Relaxed structures from a DFT study of interstitial Ge near the interface of HfO2/SiO2 on Si0.75Ge0.25(001) strained to Si

They can include metastable forms and reference structures, such as a clean host or a free molecule. Learned potentials proposed many of the starting structures, and made any amorphous part.

A periodic cell (Ge23H4Hf33O130Si100), relaxed in HSE06:
290
Lattice="10.8885 0 0 0 10.8885 0 1.0626 -0.3853 38.1647" pbc="T T T"
Si 1.538 2.033 0.202
O 8.24 8.218 0.17
Si 9.454 9.286 0.238
Si 4.021 9.503 0.286
Si 7.12 7.025 0.43
Si 9.083 3.689 0.536
Si 2.052 7.109 0.507
Si 7.451 1.916 0.575
Ge 5.04 5.023 0.809
Ge 2.85 0.33 1.456
Si 0.223 8.213 1.571
Si 8.523 0.148 1.654
Ge 5.562 8.331 1.663
Si 5.699 2.926 1.786
Ge 10.927 2.88 1.774
Ge 8.286 5.517 1.803
Si 3.083 5.685 2.027
Si 1.541 9.727 2.934
Si 4.286 1.516 2.999
Si 9.803 6.885 3.044
Ge 7.008 9.749 3.002
Ge 1.497 4.298 3.113
Si 9.766 1.408 3.201
Si 6.982 4.198 3.273
Si 4.333 7.104 3.309
Si 5.616 0.181 4.419
Ge 2.917 2.846 4.434
Ge 8.385 8.284 4.388
Si 0.264 0.083 4.49
Si 8.412 2.842 4.525
Si 0.182 5.628 4.535
Si 2.902 8.488 4.479
Si 5.662 5.628 4.573
Si 6.987 1.502 5.795
Si 4.26 4.247 5.821
Si 1.574 7.021 5.784
Si 9.744 9.643 5.797
Si 1.582 1.478 5.869
Si 9.753 4.222 5.895
Si 7.047 6.961 5.895
Si 4.299 9.749 5.88
Ge 8.36 0.123 7.168
Si 0.226 2.848 7.235
Ge 5.612 2.851 7.179
Ge 2.908 5.627 7.189
Si 8.404 5.6 7.245
Si 5.656 8.328 7.222
Ge 11.061 8.275 7.211
Si 2.965 0.202 7.261
Si 9.736 1.481 8.572
Si 1.561 4.237 8.589
Ge 6.991 4.24 8.594
Si 4.319 6.941 8.588
Ge 1.567 9.684 8.591
Si 7.018 9.659 8.604
Si 4.302 1.522 8.65
Si 9.728 6.925 8.651
Si 5.694 0.146 9.969
Si 11.03 0.112 9.955
Ge 8.351 2.806 9.989
Si 2.956 2.933 9.953
Si 5.622 5.584 9.99
Si 11.099 5.561 9.985
Ge 2.957 8.284 9.998
Si 8.36 8.302 9.984
Si 1.555 1.512 11.153
Si 9.704 4.22 11.31
Si 6.985 6.942 11.317
Si 4.379 9.668 11.316
Si 6.999 1.445 11.438
Si 4.309 4.23 11.409
Si 1.559 6.909 11.367
Si 9.692 9.65 11.395
Ge 2.957 0.212 12.522
Ge 11.051 2.757 12.569
Si 2.969 5.635 12.744
Ge 8.331 5.577 12.71
Si 11.086 8.274 12.712
Si 8.328 0.071 12.835
Si 5.653 2.828 12.794
Ge 5.682 8.291 12.782
Ge 1.558 4.162 13.916
Si 1.652 9.685 13.88
Si 4.284 1.415 14.1
Si 9.771 1.405 14.085
Si 9.735 6.936 14.107
Si 6.99 4.193 14.169
Si 4.243 6.994 14.213
Ge 7.03 9.614 14.388
Si 2.627 2.57 15.246
Si 0.543 0.246 15.307
Si 8.703 3.049 15.329
Si 10.902 5.291 15.258
Si 3.257 8.843 15.353
Si 5.041 10.5 15.425
Si 5.842 5.824 15.467
Si 8.238 7.907 15.653
O 1.557 1.445 15.759
O 9.8 4.18 15.818
O 7.044 6.833 15.915
H 0.773 5.899 16.37
O 8.142 2.259 16.647
O 3.059 3.356 16.597
O 11.178 10.292 16.698
H 5.266 0.043 16.834
O 2.451 8.677 16.805
O 5.141 5.415 16.881
O 8.888 8.12 17.151
Si 1.26 9.394 17.658
Si 2.573 3.422 18.131
O 6.429 3.517 18.11
Si 7.84 2.724 18.163
O 1.047 4.006 18.234
O 10.029 5.943 18.184
Si 5.3 4.657 18.286
Si 9.782 7.531 18.373
O 11.208 8.291 18.377
O 9.197 3.499 18.645
O 2.662 1.946 18.756
O 3.803 4.262 18.803
Si 10.48 4.509 18.807
O 1.97 10.291 18.8
O 7.493 1.468 19.096
O 5.945 5.577 19.455
Si 2.057 0.769 19.656
O 9.005 7.753 19.806
O 11.438 1.252 20.035
O 6.665 10.039 20.115
Si 7.532 0.511 20.383
O 10.703 4.715 20.382
O 9.121 0.212 20.605
O 2.925 0.555 20.995
Si 6.373 5.153 20.96
Si 10.387 0.99 21.204
O 7.808 4.489 21.238
Si 9.174 7.954 21.403
Hf 5.988 8.75 21.429
O 5.264 4.122 21.573
O 6.368 6.617 21.677
O 7.054 1.172 21.77
O 3.231 5.714 21.82
O 10.332 8.903 21.813
Hf 9.695 4.419 21.981
O 10.027 2.368 22.054
O 4.153 8.173 22.053
O 9.29 6.53 22.228
O 7.824 8.524 22.211
O 2.836 3.103 22.31
Si 3.873 4.323 22.332
O 1.55 7.66 22.306
O 11.058 0.236 22.473
Si 3.006 7.139 22.53
O 5.404 10.2 22.716
Hf 3.12 0.979 22.903
O 11.271 4.763 23.297
Hf 0.698 9.187 23.297
O 2.596 9.91 23.422
Hf 7.559 6.58 23.492
Hf 6.573 0.784 23.654
O 4.871 1.864 23.706
O 1.584 1.767 23.868
O 3.833 4.543 23.99
O 6.459 4.945 23.97
Hf 10.433 1.484 24.092
O 8.402 1.912 24.143
O 8.846 4.807 24.096
O 3.337 7.151 24.204
O 5.867 7.54 24.227
Hf 1.837 3.777 24.31
Hf 4.436 9.133 24.276
O 11.466 7.77 24.826
Hf 10.424 5.974 24.879
O 8.735 7.377 24.936
O 10.651 10.55 24.876
O 6.233 10.079 25.021
Hf 7.49 3.538 25.15
Hf 5.03 5.844 25.144
O 3.714 0.242 25.229
O 10.996 3.01 25.392
O 1.375 5.418 25.608
O 6.56 1.605 25.651
Hf 4.522 2.109 25.821
O 2.706 2.941 26.025
O 5.579 3.929 26.069
Hf 2.158 7.241 26.176
O 3.712 8.7 26.188
O 6.709 6.183 26.468
O 3.757 5.948 26.676
O 8.634 9.681 26.658
O 9.787 5.918 26.757
Hf 8.314 7.492 26.931
Hf 10.547 10.357 26.932
Hf 6.848 10.541 26.874
O 1.471 0.698 27.005
O 7.989 3.674 27.04
O 1.285 9.041 27.043
Hf 3.023 10.383 27.088
O 9.938 1.383 27.16
Hf 0.931 2.638 27.276
O 4.693 0.823 27.474
O 6.546 8.721 27.702
Hf 6.512 4.839 28.031
O 1.948 6.821 28.235
O 9.972 7.829 28.2
O 7.275 1.054 28.279
O 10.384 3.83 28.331
Hf 8.88 2.417 28.505
O 2.226 3.705 28.457
O 4.893 3.616 28.591
Hf 3.38 5.385 28.663
O 8.014 6.101 28.699
Hf 9.95 5.763 28.908
O 5.227 6.313 29.01
O 10.605 10.235 29.008
Hf 11.699 8.412 29.149
O 2.749 9.636 29.068
Hf 5.584 1.797 29.235
O 0.862 1.768 29.496
O 7.3 3.388 29.512
Hf 5.854 8.228 29.546
O 5.434 10.356 29.729
O 3.718 1.401 29.987
Hf 2.317 2.844 30.305
O 11.076 6.806 30.281
O 9.229 1.761 30.403
O 2.887 4.987 30.546
O 7.467 8.171 30.554
Hf 10.84 0.37 30.738
Hf 3.685 10.271 30.67
O 9.551 4.541 30.875
O 4.499 8.384 31.056
O 11.673 9.225 31.06
O 5.866 2.279 31.242
Hf 7.916 3.109 31.515
O 1.877 0.672 31.69
O 1.054 3.539 31.811
O 3.479 3.189 32.133
Si 10.582 4.368 32.093
Si 7.755 8.318 32.134
O 7.096 4.797 32.211
Hf 11.193 7.717 32.331
Si 4.781 2.315 32.438
O 2.46 7.019 32.414
O 9.209 7.759 32.444
O 9.857 0.029 32.486
Hf 2.531 5.01 32.624
O 7.469 9.837 32.575
O 4.179 0.827 32.77
O 7.776 1.604 32.769
O 11.274 5.653 32.776
O 3.116 9.603 32.815
O 6.524 7.466 32.879
Si 2.639 0.232 33.068
Si 8.387 0.174 33.143
O 4.795 5.787 33.116
Hf 4.119 7.787 33.078
O 9.731 3.479 33.186
Si 6.447 5.819 33.24
O 5.468 2.965 33.723
O 11.435 8.479 34.153
O 1.797 0.526 34.379
O 2.506 5.082 34.631
O 7.342 5.783 34.605
O 8.177 0.06 34.772
Si 9.965 3.333 34.84
O 3.617 7.45 35.008
O 11.473 2.717 35.12
O 3.424 2.2 35.188
Si 4.992 2.662 35.231
O 8.738 2.483 35.404
O 9.729 4.816 35.404
O 9.504 7.337 35.416
Si 1.875 1.738 35.465
Si 8.619 6 35.608
Si 2.654 6.317 35.646
Si 10.986 7.995 35.618
Si 7.743 1.254 35.776
O 6.136 1.633 35.757
O 4.965 4.064 36
O 1.222 6.902 36.127
O 10.931 9.118 36.812
O 1.814 1.18 36.977
O 7.974 6.029 37.077
O 3.229 5.678 37.18
H 5.702 9.575 37.178
O 8.051 0.866 37.297
H 10.653 3.686 37.365
Si 4.366 4.268 37.503
O 3.425 2.981 37.848
O 3.963 7.968 38.052

A periodic cell (Ge23H4Hf33O130Si100, charge -1, net moment 1 μB), relaxed in HSE06:
290
Lattice="10.8885 0 0 0 10.8885 0 1.0626 -0.3853 38.1647" pbc="T T T"
O 8.415 8.087 0.156
Si 9.545 9.243 0.233
Si 1.665 1.777 0.268
Ge 6.076 4.224 0.286
Si 2.01 7.117 0.345
Si 4.154 9.376 0.315
Si 7.263 6.96 0.425
Si 7.549 1.792 0.604
Si 9.157 3.541 0.563
Ge 2.912 0.092 1.527
Si 8.598 0.009 1.625
Si 3.033 5.51 1.632
Si 0.311 8.18 1.563
Ge 5.67 8.163 1.666
Ge 0.158 2.752 1.756
Ge 8.404 5.402 1.791
Si 5.915 2.639 2.008
Si 4.332 1.328 3.045
Ge 1.609 4.197 3.034
Si 9.922 6.788 3.026
Si 1.635 9.541 2.993
Ge 7.105 9.601 2.995
Si 4.412 6.736 3.082
Si 9.87 1.265 3.166
Si 7.16 4.062 3.317
Si 5.699 0.005 4.426
Ge 2.992 2.743 4.409
Ge 8.486 8.15 4.382
Si 3.027 8.171 4.366
Si 8.564 2.69 4.544
Si 0.295 5.493 4.498
Si 5.751 5.454 4.529
Si 0.355 10.837 4.488
Si 1.667 1.359 5.846
Si 7.083 1.357 5.772
Si 4.356 4.099 5.81
Si 1.676 6.848 5.775
Si 4.386 9.504 5.807
Si 9.833 9.514 5.793
Si 9.888 4.08 5.89
Si 7.123 6.816 5.854
Si 3.057 0.019 7.181
Ge 8.448 -0.01 7.164
Si 0.338 2.716 7.248
Ge 5.706 2.703 7.16
Ge 3.007 5.475 7.189
Si 8.493 5.456 7.203
Ge 0.271 8.134 7.183
Si 5.752 8.169 7.212
Si 4.381 1.356 8.601
Si 9.821 1.356 8.565
Si 1.662 4.1 8.601
Ge 7.078 4.107 8.568
Si 4.407 6.803 8.585
Si 9.81 6.789 8.619
Si 7.101 9.523 8.591
Ge 1.651 9.556 8.561
Si 11.117 -0.016 9.939
Si 3.051 2.778 9.936
Si 5.773 0.015 9.95
Ge 8.432 2.685 9.976
Si 0.29 5.436 9.97
Si 5.712 5.448 9.978
Ge 3.039 8.163 9.978
Si 8.448 8.17 9.966
Si 1.633 1.385 11.149
Si 9.778 4.104 11.299
Si 1.635 6.794 11.35
Si 7.063 6.819 11.304
Si 4.449 9.555 11.303
Si 7.071 1.329 11.421
Si 4.394 4.096 11.395
Si 9.774 9.528 11.378
Ge 3.035 0.097 12.529
Ge 11.124 2.643 12.556
Si 3.048 5.519 12.721
Ge 8.407 5.464 12.707
Si 11.165 8.159 12.705
Si 8.404 -0.042 12.814
Si 5.733 2.711 12.793
Ge 5.75 8.178 12.758
Ge 1.623 4.062 13.897
Si 1.713 9.58 13.886
Si 4.353 1.319 14.109
Si 9.826 1.307 14.077
Si 9.804 6.835 14.102
Si 7.051 4.097 14.171
Si 4.3 6.904 14.197
Ge 7.091 9.508 14.359
Si 2.687 2.483 15.243
Si 10.972 5.191 15.249
Si 0.601 0.157 15.296
Si 8.764 2.957 15.329
Si 3.316 8.756 15.368
Si 5.114 10.397 15.42
Si 5.897 5.747 15.453
Si 8.297 7.819 15.634
O 1.622 1.35 15.748
O 9.874 4.078 15.815
O 7.115 6.733 15.913
H 0.841 5.79 16.367
O 3.074 3.286 16.6
O 8.199 2.193 16.663
O 11.233 10.223 16.7
H 5.359 -0.077 16.831
O 2.524 8.637 16.84
O 5.153 5.384 16.862
O 8.938 8.079 17.131
Si 1.314 9.347 17.677
Si 2.595 3.376 18.135
O 6.478 3.524 18.065
Si 7.87 2.705 18.157
O 10.055 5.91 18.175
O 1.076 3.977 18.261
Si 5.324 4.634 18.269
Si 9.818 7.5 18.366
O 11.256 8.239 18.383
O 9.225 3.471 18.656
O 2.668 1.906 18.774
O 3.835 4.214 18.79
Si 10.505 4.486 18.818
O 1.979 10.259 18.837
O 7.472 1.481 19.11
O 5.945 5.56 19.445
Si 2.047 0.746 19.687
O 9.031 7.748 19.79
O 11.421 1.237 20.042
O 6.634 10.069 20.13
Si 7.505 0.536 20.405
O 10.699 4.72 20.393
O 9.094 0.241 20.627
O 2.895 0.569 21.041
Si 6.342 5.181 20.968
Si 10.364 1.019 21.216
O 7.778 4.525 21.264
Si 9.164 7.982 21.389
Hf 5.951 8.792 21.451
O 5.225 4.165 21.59
O 6.327 6.654 21.662
O 7.025 1.207 21.784
O 3.194 5.762 21.828
O 10.306 8.95 21.804
Hf 9.673 4.457 21.99
O 4.104 8.227 22.026
O 10.001 2.405 22.053
O 9.274 6.567 22.228
O 7.806 8.547 22.188
O 2.799 3.15 22.329
Si 3.833 4.371 22.35
O 1.508 7.707 22.316
O 11.025 0.281 22.498
Si 2.969 7.193 22.529
O 5.375 10.25 22.732
Hf 3.079 1.037 22.949
O 11.229 4.813 23.313
Hf 0.656 9.236 23.306
O 2.554 9.952 23.445
Hf 7.53 6.633 23.482
Hf 6.53 0.849 23.674
O 4.84 1.935 23.72
O 1.533 1.83 23.89
O 3.789 4.603 24.004
O 6.419 5.012 23.977
Hf 10.387 1.544 24.111
O 8.357 1.983 24.15
O 8.805 4.866 24.105
O 3.305 7.215 24.201
O 5.832 7.612 24.199
Hf 1.793 3.838 24.338
Hf 4.396 9.196 24.286
O 11.414 7.828 24.83
Hf 10.372 6.034 24.897
O 8.679 7.441 24.937
O 10.588 10.611 24.89
O 6.165 10.159 25.047
Hf 4.989 5.921 25.145
O 3.651 0.339 25.218
Hf 7.444 3.608 25.166
O 10.945 3.075 25.411
O 1.325 5.486 25.622
O 6.52 1.681 25.671
Hf 4.48 2.192 25.851
O 2.66 3.009 26.048
O 5.53 4.009 26.074
Hf 2.108 7.318 26.182
O 3.653 8.784 26.186
O 6.643 6.273 26.476
O 3.707 6.03 26.667
O 8.554 9.766 26.669
O 9.729 5.999 26.767
Hf 6.772 -0.249 26.907
Hf 8.246 7.582 26.939
O 1.397 0.778 27.008
O 1.224 9.126 27.035
Hf 10.469 10.434 26.953
O 7.93 3.763 27.056
Hf 2.955 10.473 27.08
O 9.862 1.462 27.18
Hf 0.867 2.714 27.314
O 4.637 0.898 27.484
O 6.454 8.821 27.713
Hf 6.451 4.926 28.048
O 1.9 6.915 28.229
O 9.913 7.933 28.18
O 7.202 1.146 28.317
O 10.318 3.919 28.35
Hf 8.811 2.502 28.532
O 2.166 3.79 28.465
O 4.837 3.696 28.595
Hf 3.324 5.465 28.662
O 7.955 6.195 28.701
Hf 9.888 5.855 28.917
O 5.166 6.4 29.009
O 2.693 9.738 29.048
O 10.541 10.331 29.02
Hf 11.647 8.51 29.144
Hf 5.519 1.885 29.311
O 11.695 1.867 29.498
O 7.232 3.479 29.536
Hf 5.734 8.337 29.554
O 5.354 10.492 29.777
O 3.642 1.512 30
Hf 2.251 2.958 30.339
O 11.012 6.917 30.26
O 9.172 1.869 30.42
O 2.817 5.093 30.529
O 7.346 8.284 30.543
Hf 3.576 10.384 30.682
Hf 10.785 0.478 30.758
O 9.473 4.65 30.897
O 4.371 8.493 31.039
O 11.647 9.347 31.045
O 5.773 2.452 31.32
Hf 7.844 3.236 31.545
O 1.827 0.821 31.715
O 0.974 3.668 31.815
Si 10.501 4.486 32.123
Si 7.663 8.428 32.121
O 3.408 3.34 32.159
O 6.998 4.925 32.2
Hf 11.106 7.852 32.323
O 2.344 7.173 32.402
O 9.117 7.845 32.363
O 9.779 0.151 32.477
Si 4.72 2.518 32.561
Hf 2.445 5.152 32.628
O 7.406 9.952 32.561
O 7.699 1.72 32.778
O 11.179 5.791 32.774
O 3.079 9.781 32.812
O 4.129 1.024 32.877
O 6.441 7.588 32.885
Si 2.601 0.408 33.108
O 4.686 5.935 33.094
Hf 3.998 7.925 33.109
Si 8.313 0.288 33.153
O 9.674 3.589 33.223
Si 6.335 5.939 33.233
O 5.348 3.223 33.86
O 11.186 8.763 34.072
O 1.749 0.68 34.411
O 2.423 5.191 34.583
O 7.195 5.86 34.611
O 8.106 0.165 34.773
Si 9.904 3.446 34.893
O 3.392 7.602 34.964
O 11.412 2.832 35.194
O 3.348 2.392 35.251
O 9.266 7.518 35.315
O 8.701 2.556 35.439
Si 4.92 2.838 35.392
O 9.616 4.945 35.406
Si 1.835 1.866 35.534
Si 10.761 8.165 35.508
Si 8.492 6.123 35.577
Si 2.419 6.445 35.609
Si 7.687 1.34 35.82
O 6.088 1.74 35.756
O 11.79 6.963 35.797
O 4.889 4.086 36.395
O 10.861 9.187 36.788
O 1.848 1.226 37.017
O 2.773 5.946 37.107
O 7.887 6.162 37.061
O 8.023 0.855 37.312
H 5.875 9.541 37.266
H 10.652 3.562 37.374
Si 4.907 3.743 38.043
O 4.088 7.909 38.001
O 3.957 2.392 38.068

A periodic cell (Ge23H4Hf33O130Si100, charge -2), relaxed in HSE06:
290
Lattice="10.8885 0 0 0 10.8885 0 1.0626 -0.3853 38.1647" pbc="T T T"
O 2.977 2.87 0.034
Si 4.216 4.067 0.134
O 8.219 7.98 0.132
Si 9.358 9.145 0.249
Si 1.723 1.902 0.347
Si 2.041 7.093 0.371
Si 4.121 9.426 0.419
Si 8.95 3.739 0.532
Si 7.455 1.885 0.595
Si 7.157 6.958 0.904
Ge 2.864 0.148 1.606
Si 8.493 0.05 1.623
Si 0.245 8.151 1.551
Si 5.613 2.807 1.719
Ge 0.065 2.878 1.688
Si 3.098 5.502 1.679
Ge 5.581 8.316 1.903
Ge 8.444 5.441 2.111
Ge 1.568 4.237 3.039
Si 1.534 9.573 3.001
Si 9.819 1.334 3.107
Si 4.341 1.387 3.07
Ge 7.073 9.727 3.133
Si 4.305 6.811 3.204
Si 9.967 6.852 3.178
Si 6.909 4.064 3.251
Ge 2.948 2.777 4.417
Si 2.908 8.23 4.433
Ge 8.448 8.206 4.45
Si 0.264 0.015 4.482
Si 5.641 0.095 4.526
Si 8.395 2.706 4.451
Si 0.307 5.504 4.582
Si 5.656 5.494 4.59
Si 1.604 1.399 5.845
Si 7.032 1.417 5.845
Si 9.758 4.102 5.835
Si 4.305 9.555 5.844
Si 9.785 9.581 5.841
Si 4.277 4.13 5.862
Si 7.064 6.849 5.884
Si 1.628 6.886 5.87
Ge 8.393 0.035 7.215
Si 2.982 0.07 7.21
Si 0.236 2.753 7.218
Ge 5.651 2.764 7.214
Si 8.433 5.487 7.222
Ge 0.208 8.186 7.234
Si 5.683 8.205 7.232
Ge 2.962 5.51 7.258
Si 4.319 1.397 8.627
Si 9.772 1.399 8.596
Si 1.569 4.127 8.603
Ge 7.024 4.161 8.616
Si 4.366 6.839 8.631
Si 9.745 6.824 8.643
Ge 1.599 9.599 8.603
Si 7.035 9.556 8.615
Si 2.976 2.816 9.945
Si 11.063 0.025 9.973
Si 5.712 0.051 9.975
Ge 8.382 2.725 10.004
Si 5.665 5.492 10.029
Si 11.118 5.472 9.992
Ge 2.99 8.2 10.01
Si 8.384 8.203 9.99
Si 1.584 1.42 11.177
Si 9.728 4.14 11.326
Si 7.016 6.859 11.345
Si 4.4 9.587 11.334
Si 7.02 1.361 11.44
Si 4.33 4.127 11.411
Si 1.582 6.826 11.371
Si 9.716 9.561 11.399
Ge 2.985 0.129 12.551
Ge 11.079 2.68 12.58
Ge 8.363 5.499 12.732
Si 2.996 5.551 12.743
Si 11.114 8.194 12.723
Si 8.353 -0.009 12.838
Si 5.677 2.742 12.806
Ge 5.705 8.216 12.793
Ge 1.581 4.09 13.925
Si 1.668 9.609 13.906
Si 4.31 1.342 14.126
Si 9.788 1.335 14.094
Si 9.763 6.865 14.123
Si 7.006 4.123 14.181
Si 4.258 6.926 14.218
Ge 7.049 9.543 14.393
Si 0.562 0.186 15.32
Si 2.649 2.504 15.258
Si 8.724 2.988 15.334
Si 10.93 5.221 15.269
Si 3.275 8.775 15.379
Si 5.066 10.424 15.445
Si 5.861 5.768 15.468
Si 8.255 7.843 15.652
O 1.58 1.381 15.779
O 9.827 4.111 15.836
O 7.071 6.76 15.937
H 0.8 5.818 16.387
O 3.066 3.3 16.614
O 8.161 2.215 16.666
O 11.198 10.247 16.726
H 5.293 -0.047 16.859
O 5.133 5.385 16.882
O 2.482 8.642 16.851
O 8.905 8.086 17.151
Si 1.28 9.358 17.688
Si 2.583 3.381 18.145
O 6.452 3.519 18.109
Si 7.852 2.708 18.166
O 10.036 5.913 18.19
O 1.06 3.974 18.262
Si 5.304 4.64 18.288
Si 9.792 7.502 18.375
O 11.224 8.251 18.399
O 9.209 3.471 18.665
O 2.667 1.911 18.783
O 3.814 4.225 18.813
Si 10.491 4.485 18.821
O 1.965 10.26 18.846
O 7.475 1.464 19.102
O 5.935 5.571 19.456
Si 2.051 0.747 19.692
O 9.003 7.739 19.802
O 11.431 1.244 20.056
O 6.655 10.047 20.121
Si 7.52 0.519 20.394
O 10.702 4.712 20.395
O 9.109 0.229 20.616
O 2.908 0.555 21.039
Si 6.359 5.171 20.967
Si 10.371 1.008 21.223
O 7.795 4.509 21.248
Si 9.17 7.968 21.395
Hf 5.973 8.773 21.445
O 5.247 4.147 21.587
O 6.356 6.641 21.668
O 7.041 1.189 21.773
O 3.214 5.738 21.819
O 10.327 8.926 21.788
Hf 9.684 4.437 21.994
O 4.129 8.2 22.017
O 10.012 2.39 22.062
O 9.285 6.552 22.232
O 7.822 8.542 22.205
O 2.822 3.127 22.327
Si 3.855 4.349 22.346
O 1.53 7.685 22.298
O 11.023 0.256 22.499
Si 2.989 7.169 22.519
O 5.38 10.237 22.712
Hf 3.11 1.009 22.948
O 11.253 4.79 23.303
Hf 0.674 9.21 23.295
O 2.569 9.925 23.432
Hf 7.552 6.614 23.491
Hf 6.552 0.825 23.662
O 4.869 1.922 23.711
O 1.554 1.797 23.878
O 3.811 4.583 23.998
O 6.443 4.986 23.963
Hf 10.41 1.511 24.126
O 8.381 1.952 24.143
O 8.828 4.84 24.098
O 3.327 7.192 24.187
O 5.854 7.586 24.204
Hf 1.815 3.809 24.329
Hf 4.417 9.171 24.272
O 11.439 7.795 24.813
Hf 10.4 6.004 24.891
O 8.71 7.413 24.939
O 10.614 10.567 24.881
O 6.202 10.128 25.012
Hf 5.019 5.89 25.142
O 3.688 0.307 25.188
Hf 7.465 3.58 25.156
O 10.978 3.052 25.405
O 1.356 5.459 25.609
O 6.546 1.647 25.66
Hf 4.511 2.162 25.844
O 2.69 2.976 26.034
O 5.554 3.974 26.063
Hf 2.138 7.289 26.165
O 3.685 8.757 26.169
O 6.685 6.22 26.467
O 3.735 6.003 26.65
O 8.579 9.721 26.663
O 9.764 5.961 26.761
Hf 8.278 7.541 26.941
Hf 10.497 10.381 26.943
Hf 6.796 10.597 26.882
O 1.427 0.742 26.982
O 7.966 3.726 27.034
O 1.256 9.089 27.012
O 9.897 1.414 27.135
Hf 2.984 10.441 27.065
Hf 0.913 2.68 27.313
O 4.667 0.858 27.462
O 6.453 8.779 27.666
Hf 6.49 4.883 28.061
O 1.947 6.893 28.213
O 9.952 7.902 28.164
O 7.242 1.081 28.295
O 10.352 3.871 28.331
O 2.205 3.774 28.448
Hf 8.847 2.446 28.491
O 4.873 3.66 28.598
Hf 3.371 5.444 28.652
O 7.999 6.151 28.699
Hf 9.932 5.812 28.911
O 5.213 6.374 28.979
O 2.717 9.719 29.018
O 10.589 10.301 29.006
Hf 11.69 8.472 29.132
Hf 5.565 1.83 29.311
O 0.878 1.838 29.48
O 7.272 3.392 29.488
Hf 5.758 8.328 29.523
O 5.375 10.464 29.753
O 3.679 1.475 29.979
O 11.062 6.88 30.236
Hf 2.323 2.945 30.326
O 9.225 1.835 30.382
O 7.425 8.355 30.427
O 2.868 5.076 30.511
Hf 10.858 0.447 30.739
Hf 3.588 10.352 30.667
O 9.525 4.62 30.873
O 4.368 8.46 30.978
O 11.725 9.315 31.029
O 5.834 2.351 31.313
Hf 7.904 3.184 31.5
O 1.888 0.796 31.731
O 1.049 3.648 31.789
O 6.824 4.873 31.754
Si 7.715 8.432 32.017
O 3.5 3.324 32.136
Si 10.566 4.452 32.095
O 9.163 7.841 32.265
Hf 11.153 7.827 32.326
O 9.839 0.099 32.425
O 2.386 7.155 32.397
O 7.448 9.929 32.529
Si 4.803 2.497 32.576
Hf 2.523 5.132 32.626
O 11.226 5.764 32.748
O 6.445 7.561 32.674
O 7.773 1.684 32.76
O 3.15 9.762 32.795
O 4.197 1.012 32.897
Si 6.382 5.883 32.902
O 4.724 5.907 33
Si 8.383 0.245 33.122
Si 2.682 0.39 33.123
Hf 4.054 7.9 33.084
O 9.75 3.506 33.155
O 5.438 3.213 33.871
O 7.569 5.716 33.97
O 11.171 8.715 34.078
O 1.878 0.649 34.455
O 2.492 5.192 34.573
O 8.245 0.091 34.739
Si 10.009 3.377 34.839
O 3.462 7.586 34.933
O 11.514 2.785 35.165
O 3.458 2.419 35.269
O 9.76 4.891 35.288
Si 8.515 5.969 35.288
O 9.276 7.402 35.267
O 8.787 2.502 35.362
Si 5.06 2.767 35.428
Si 10.737 8.085 35.512
O 6.18 1.581 35.636
Si 1.957 1.862 35.564
Si 2.483 6.444 35.61
Si 7.788 1.277 35.76
O 11.855 6.961 35.793
O 7.466 5.792 36.435
O 5.22 3.864 36.557
O 10.733 9.081 36.81
O 1.965 1.269 37.054
O 2.866 5.956 37.097
O 8.1 0.881 37.271
H 10.616 3.743 37.399
H 5.885 9.573 37.385
Ge 7.497 4.667 37.919
O 4.079 7.943 38.082
